At the r2SCAN+SOC level, Hg substituting for In (site 1 of 5) in Ba2In7Al (space group C222) (1 in 21) (remark: doubtful: it includes the strain energy of another functional's geometry) shows a substitution energy of -0.03 eV.
At the DFT (r2SCAN) level, monoclinic YWO4 (space group C2/c) shows a shortest distance between two atoms of 1.845 Å.
At the DFT (r2SCAN) level, a Mg_Pt center in L12 MnPt3 (1 in 24) (remark: doubtful: it includes the strain energy of another functional's geometry) shows a substitution energy of -1.01 eV.
According to HISS, a 2D sheet of monoclinic CaOCl (space group C2/m) (3 layers) has an electron effective mass of 0.77 electron masses.
According to r2SCAN+D3(BJ), the (010) monoclinic Ba2Bi2O2Te3 surface (space group C2/m) (4.3 Å film) has a calculated band gap of 2.12 eV.
At the DFT (r2SCAN) level, tetragonal Y2ZrInO (space group P4/mmm) shows a density of states within about 0.4 eV of the Fermi level of 0.658 states/eV per atom.
At the hybrid DFT (HSE06) level, hexagonal Fe3As (space group P6_3/mmc) shows a calculated band gap of 0.00 eV.
Experimentally, undoped LaGaO3 (orthorhombic perovskite, Pnma) has a band gap of 4.4 eV. According to hybrid DFT (HSE06), a Te_Ga center in rhombohedral LaGaO3 (1 in 6) has a calculated widest gap near the Fermi level of 1.072 eV, a calculated gap between filled and empty levels of 1.072 eV, a net spin moment of the cell of 1 μB and a largest spin moment on one atom of 0.457 μB.